Simulation summary

In-Zn-O in the amorphous phase (In:Zn at. ratio 2:1), In atom (bonded to 5 O; to 6 O without the defect; 3.94 Å from the defect) at an O vacancy (charge +2; the missing O was bonded to 3 In and 1 Zn; nearest metals In at 2.3 Å, Zn at 2.4 Å, In at 2.7 Å, In at 2.8 Å and In at 3.0 Å) / LAK on r²SCAN geometries (remark: such values missed their lab check, which had only other elements; a learned potential made the glass; includes a lasting rearrangement of the glass) / quadrupole coupling C_Q of ¹¹⁵In: 257 MHz
In-Ga-O in the amorphous phase (In:Ga at. ratio 1:1), In atom (bonded to 6 O; to 5 O without the defect; 2.79 Å from the defect) at an O vacancy holding two H (charge +2; as one H on metal and a hydroxyl; the missing O was bonded to 2 In and 1 Ga; nearest metals Ga at 1.8 Å, In at 2.3 Å, In at 2.9 Å, In at 3.7 Å and Ga at 3.7 Å) / r2SCAN (remark: such values missed their lab check, which had only other elements; a learned potential made the glass) / quadrupole coupling C_Q of ¹¹⁵In: 318 MHz / field-gradient asymmetry η: 0.47
amorphous In-Ga-Zn oxide (In:Ga:Zn = 2:1:2), In atom (bonded to 5 O; 3.98 Å from the defect) at an O vacancy holding two H (charge 0; as two H on metals; the missing O was bonded to 1 In, 1 Ga and 1 Zn; nearest metals Ga at 1.7 Å, Zn at 2.1 Å, In at 2.2 Å, Zn at 3.4 Å and Ga at 3.5 Å) / HSE06 on r²SCAN geometries (remark: such values missed their lab check, which had only other elements; a learned potential made the glass) / quadrupole coupling C_Q of ¹¹⁵In: 225 MHz
amorphous InGaZnO_x (In/Ga/Zn molar ratio 5/1/6), In atom (bonded to 5 O and 1 H; to 5 O without the defect; 1.87 Å from the defect) at interstitial H (charge -1; as H on metal; nearest metals Zn at 1.7 Å, In at 1.9 Å, Zn at 2.2 Å, Zn at 3.3 Å and Zn at 3.3 Å) / LAK on r²SCAN geometries (remark: such values missed their lab check, which had only other elements; a learned potential made the glass; usually not the lowest form at this charge) / quadrupole coupling C_Q of ¹¹⁵In: 265 MHz
amorphous InGaZnO_x (In/Ga/Zn molar ratio 1/3/2), In atom (bonded to 6 O; 3.85 Å from the defect) at an O vacancy (charge 0; the missing O was bonded to 2 Ga and 2 Zn; nearest metals Zn at 1.5 Å, Ga at 1.5 Å, Zn at 2.3 Å, Ga at 2.3 Å and Ga at 3.5 Å) / LAK on r²SCAN geometries (remark: such values missed their lab check, which had only other elements; a learned potential made the glass) / quadrupole coupling C_Q of ¹¹⁵In: 175 MHz
In-Ga-O in the amorphous phase (In:Ga at. ratio 2:1), In atom (bonded to 5 O at 2.12 to 2.25 Å), quenched, defect-free, sample ID 3 / r2SCAN (remark: such values missed their lab check, which had only other elements; a learned potential made the glass; the sign means little, as η is near 1) / quadrupole coupling C_Q of ¹¹⁵In: -162 MHz / field-gradient asymmetry η: 0.90
amorphous In-Ga oxide (In:Ga = 1:2), In atom (bonded to 5 O; 3.91 Å from the defect) at an O vacancy (charge +2; the missing O was bonded to 2 In and 2 Ga; nearest metals Ga at 2.3 Å, In at 2.4 Å, Ga at 2.4 Å, In at 2.4 Å and Ga at 3.3 Å) / HSE06 on r²SCAN geometries (remark: such values missed their lab check, which had only other elements; a learned potential made the glass) / quadrupole coupling C_Q of ¹¹⁵In: -247 MHz
amorphous In-Ga oxide (In:Ga = 1:5), In atom (bonded to 4 O; to 5 O without the defect; 3.84 Å from the defect) at an O vacancy with two H 3.9 and 4.1 Å away (charge 0; as two H on metals; the missing O was bonded to 3 Ga; the metals nearest to the vacant site are Ga at 2.1 Å, Ga at 2.1 Å, Ga at 2.8 Å, Ga at 2.9 Å and Ga at 2.9 Å) / LAK on r²SCAN geometries (remark: such values missed their lab check, which had only other elements; a learned potential made the glass; includes a lasting rearrangement of the glass) / quadrupole coupling C_Q of ¹¹⁵In: -88 MHz